Computed values

epitaxial W strained to the in-plane lattice of Pd(110) by RPBE (remark: the same calculation in r2SCAN+rVV10 missed its lab check on wetting; the slab's magnetism may be an artefact) => E_buried − E_overlayer per film atom, for the first monolayer under the top substrate layer -1.23 eV
Mo(110) (clean surface), reaction C4H10O3P* → C4H10O2P* + O* at a full inhibitor layer of butylphosphonic acid (bound by BuPO3H2 → PC4H10O3* + ½ H2; 5.9 per nm²), 1.54 nm² supercell by r2SCAN+rVV10 (remark: a structure isn't fully relaxed; other bonds change too) => P–O separation at the saddle point for the bond that breaks 2.20 angstrom, lower bound on the imaginary frequency of the transition state 376 cm-1, zero-point vibrational energy correction to the reaction barrier -0.06 eV
bare alpha-Al2O3 (0001), surface Al atom (bonded to 6 O; 1.0 Å below the surface's top heavy atom; one of 7 alike) by r2SCAN ΔSCF on r2SCAN+rVV10 geometries (remark: its calibration, in a metal, may not carry over) => Al 2p3/2 ionization potential (IP, relative to vacuum, aligned to one experimental line) 78.19 eV
solid Ti(C5H4SiMe3)(C7H7) (C5H4SiMe3 has SMILES C[Si](C)(C)c1cc[cH-]c1, C7H7 has SMILES C1=CC=C[CH-]C=C1), molecular crystal, space group P21/c, 4 formula units per primitive cell, hypothetical packing copied from the Zr analogue by r2SCAN+rVV10//rev-vdW-DF2 (remark: the same calculation in rev-vdW-DF2 missed its lab check on differences between like compounds) => static sublimation energy without vibrational contributions 114.6 kJ mol⁻¹, ΔH_sub(298 K) 109.1 kJ mol⁻¹
C-type Dy2O3, Ta dopant on a Dy site, 24d site, 6-fold O coordination, mean distance 2.28 Å by r2SCAN with HSE06 band edges (remark: a charge may not be stable; such peaks were too low in GaN) => peak photon energy emitted if hole capture by the +1 charge state is radiative 3.58 eV
bare (100) face of TiN, surface Ti atom (bonded to 5 N, and to O of the adsorbate; 0.1 Å below the adsorbate-free surface's top heavy atom) beside intact adsorbed H2O2, adsorbate coverage of 0.86 per nm² by r2SCAN ΔSCF on r2SCAN+rVV10 geometries (remark: its lab check passed, but had no case like this; at best metastable, as a reacted form is lower) => titanium 2p3/2 core-electron binding energy shift (ΔCEBE) from the same level in the substrate 0.11 eV, Ti 2p3/2 BE shift from the substrate line (initial-state part only) 0.19 eV, Ti 2p3/2 XPS shift due to final-state effects, measured from the substrate's own peak -0.08 eV
diamond-cubic Ge [Fd-3m], N on Ge's site next to interstitial O, at the measured lattice, charge -1 by r²SCAN => Bader atomic charge at a single Ge site (distance to defect centre: 3.5 Å) -0.02 e, Bader atomic charge at a single Ge site (distance to defect centre: 3.7 Å) -0.01 e, Bader atomic charge at a single Ge site (distance to defect centre: 3.9 Å) 0.00 e, Bader atomic charge at a single Ge site (distance to defect centre: 4.1 Å) -0.01 e, Bader atomic charge at a single Ge site (distance to defect centre: 4.3 Å) -0.02 e, Bader atomic charge at a single Ge site (distance to defect centre: 4.4 Å) -0.01 e
a 5-atom Mn cluster on bare monoclinic HfO2(-111), lowest form found, unreacted with the surface by GGA-PBEsol (remark: the same calculation in r2SCAN+rVV10 missed its lab check; rests on an intact structure that is metastable against reacting with the surface) => energy released per atom when isolated adatoms aggregate into the cluster (positive if exothermic) 1.11 eV